crystal & space group & case & functional & remark & formation energy with Fermi level in mid gap [eV] \\
\hline
GaAlO3 & Pna21 & O vacancy, site 4a at 0.15 0.83 0.82, in the growth that favours it most & r2SCAN with HSE06 band edges & further charges may be stable & 0.90 \\
SnTaO$_3$ & C2 & oxygen monovacancy, growth environment most conducive to this defect, lattice site 4c (0.05, 0.33, 0.33) & r2SCAN with HSE06 band edges & - & 0.24 \\
MgZn$_3$Se$_4$ & I$\bar{4}$2m & zinc-on-selenium antisite defect, under the most favorable growth conditions for the defect & r2SCAN with HSE06 band edges & - & 2.54 \\
double perovskite strontium yttrium tantalate & - & tantalum-on-yttrium antisite defect, under the most favorable growth conditions for the defect & r2SCAN with HSE06 band edges & further charges may be stable & -2.64 \\
yttrium scandate (YScO$_3$) & P6$_3$cm & zirconium substituting for yttrium, 2a site (0, 0, 0), most favorable growth conditions for the defect & r2SCAN with HSE06 band edges & further charges may be stable & -1.62 \\
NaSmSe$_2$ & R$\bar{3}$m & samarium monovacancy, under the most favorable growth conditions for the defect & r2SCAN+rVV10 with HSE06 band edges & further charges may be stable & 1.77 \\
rock-salt aluminum nitride & - & nitrogen-on-aluminum antisite defect, under the most favorable growth conditions for the defect & r2SCAN with HSE06 band edges & - & 6.60 \\
Zn8Se7S & F-43m & N on S's site, in the growth that favours it most & r2SCAN with HSE06 band edges & - & 1.63 \\
copper selenophosphate (Cu$_3$PSe$_4$) & I$\bar{4}$2m & interstitial lithium, under the most favorable growth conditions for the defect & r2SCAN with HSE06 band edges & further charges may be stable & 1.25 \\
MgCd$_4$S$_5$ & R3m & cadmium-on-magnesium antisite defect, under the most favorable growth conditions for the defect & r2SCAN+rVV10 with HSE06 band edges & Its formation energy is below zero at every Fermi level, so either the crystal takes up this defect in bulk, or a competing phase that would limit it isn't listed & -0.11 \\
3R-silver gallium oxide & - & silicon substituting for gallium, in equilibrium with the competing phases the host would decompose into & r2SCAN with HSE06 band edges & further charges may be stable & 0.89 \\
HgCd$_3$S$_4$ & P$\bar{4}$3m & mercury monovacancy, under the most favorable growth conditions for the defect & r2SCAN+rVV10 with HSE06 band edges & further charges may be stable & 2.25 \\